Calculated properties

When the (110) facet of Sc₅Te₄ (space group I4/m) (Te termination above Sc) is calculated with r2SCAN+rVV10, the vacuum work function is 3.3 eV.